Calculated properties

fcc Au(100)/tetragonal Mo2B(001), fit 2 by r2SCAN+rVV10 -> W_sep 4.03 J/m^2, shortest interfacial contact distance 2.80 Å, contact potential Vc 0.373 eV
cubic ZnSe(110)/orthorhombic LaScO3(100) by r2SCAN+rVV10 -> W_sep 1.18 J/m^2, shortest interfacial contact distance 1.95 Å, interface dipole barrier 1.33 eV
rock-salt NdN(100)/trigonal MgBe2N2(0001) by r2SCAN+rVV10 -> W_sep 0.948 J/m^2, shortest interfacial contact distance 1.77 Å, interface dipole barrier -1.22 eV
wurtz-stannite Cu2CdSiSe4(010)/chalcopyrite-type CuPN2(110) by r2SCAN+rVV10 -> W_sep 0.782 J/m^2, shortest interfacial contact distance 1.94 Å, interface dipole barrier -0.468 eV
fcc Pt(111)/hexagonal Mg(0001) by r2SCAN+rVV10 -> W_sep 3.85 J/m^2, shortest interfacial contact distance 2.48 Å, contact potential Vc 1.98 eV
hexagonal LaCu2(10-10)/cubic HfN(100) by r2SCAN+rVV10 -> W_sep 2.33 J/m^2, shortest interfacial contact distance 2.01 Å, contact potential Vc 1.86 eV
tetragonal NbP(103)/tetragonal TaP(103) by r2SCAN+rVV10 -> W_sep 2.69 J/m^2, shortest interfacial contact distance 2.55 Å, contact potential Vc 0.0228 eV
WC-type MoP(10-11)/cubic HfO2(111) by r2SCAN+rVV10 (remark: this method failed a lab check: work of separation) -> W_sep 1.40 J/m^2